DFT results

With rVV10, we obtain for VTeCl in C2/m an average nearest-neighbor distance at the 3-coordinate Te site of 2.679 Å.